Calculated properties

NbFe4Pt5 (space group P4/mmm) | DFT-r2SCAN | electric field gradient Vzz at Nb -2.43 ×10²¹ V/m² | asymmetry parameter of the electric field gradient at Nb 0.00 | Nb quadrupolar coupling constant CQ (absolute value) 18.8 MHz | highest NQR transition frequency for Nb 3.13 MHz
La2CePt3Sn3 (space group No. 38) | DFT-r2SCAN | electronic density of states N(EF) with SO coupling 0.30 per eV per atom